First-principles data

With LDA, we obtain for SrZn2P4 [I4/mmm, No. 139] a density of states N(E) averaged over approximately E_F ± 0.2 eV of 0.288 states/eV per atom.